rock-salt InP (space group Fm-3m), (001) surface, 11.1 Å film by MACE-MPA-0 (machine-learned potential) -> surface formation energy 0.23 J/m²; vs lab value: InP (F-43m): surface energy 0.86 J/m² ((110) face, fracture surface energy)
Pb5S4Te (space group C2/m) by PBE (remark: doubtful) -> CBM effective mass 0.15 m_0
WN (space group P63mc, no. 186), (10-10) surface plane, film thickness 10.1 Å by PBE -> average distance from each atom to its closest neighbor 1.998 Å, z_max − z_min of the slab's atomic positions 8.769 Å, closest atom–atom distance 1.963 Å
LuSH (space group P4/nmm, no. 129), neutral sulfur vacancy (V_S), simulation box of 24 atoms by r²SCANh -> theoretical maximum gap around the Fermi energy 1.031 eV, theoretical E_LUMO − E_HOMO 0.000 eV